DFT results

## ordered YAl0.5In0.5I4 (space group P-1, no. 2)
HSEsol+SOC results
calculated band gap: 1.3 eV